Computed values

| Formula | Space group | Method | Result |
|---|---|---|---|
| La4N2Se2S | C2/m | DFT-HSE06 | electronic permittivity 6.46; refractive index 2.54; birefringence 0.140; reflectance below the gap 0.190; electronic polarisability 34.2 Å³ per formula unit |
| Li4Al3Ge3O12Cl | P-43n | DFT-r2SCAN | electronic permittivity 2.51; ionic permittivity 2.88; refractive index 1.58; birefringence 0.000; reflectance below the gap 0.051; electronic polarisability 25.3 Å³ per formula unit |